| Formula | Symmetry | System | Functional | Result |
|---|---|---|---|---|
| AgSrBa<sub>3</sub> | Pm-3m, no. 221 | - | LDA | density of states N(E) averaged over approximately E<sub>F</sub> ± 0.4 eV 1.247 states/eV per atom |
| Mg6CrS8 | Fm-3m | neutral O interstitial, 30-atom cell | GGA-PBEsol | density of states N(E) averaged over approximately E<sub>F</sub> ± 0.4 eV 0.377 states/eV per atom; spin polarization around the Fermi energy 56.01 %; net spin magnetisation per cell 4.036 μ_B; maximum spin magnetic moment on a single atom 2.342 μ_B |
| Mo<sub>3</sub>B<sub>2</sub> | P4/mbm, no. 127 | - | HISS | density of states N(E) averaged over approximately E<sub>F</sub> ± 0.4 eV 0.361 states/eV per atom |
| Au<sub>4</sub>MgSr<sub>2</sub>Si<sub>3</sub> | P-4m2, no. 115 | - | MS-B86bl | density of states N(E) averaged over approximately E<sub>F</sub> ± 0.4 eV 0.372 states/eV per atom |
| Al<sub>7</sub>Fe<sub>5</sub>La | C2, no. 5 | - | GGA-PBEsol | density of states N(E) averaged over approximately E<sub>F</sub> ± 0.4 eV 0.697 states/eV per atom; spin polarization around the Fermi energy -16.69 %; maximum spin magnetic moment on a single atom 2.010 μ_B |
| Pt3Cu4 | R3 | Ni substituting for Cu (site 1 of 2), 1 in 16 | r²SCAN | density of states N(E) averaged over approximately E<sub>F</sub> ± 0.4 eV 0.707 states/eV per atom |
| CuPS | Pnma, no. 62 | selenium replacing phosphorus (Se<sub>P</sub>), 1 in 8 | r²SCAN | density of states N(E) averaged over approximately E<sub>F</sub> ± 0.4 eV 0.157 states/eV per atom |
| IrCr<sub>4</sub>Mo | F-43m, no. 216 | - | MS0 | density of states N(E) averaged over approximately E<sub>F</sub> ± 0.4 eV 0.905 states/eV per atom |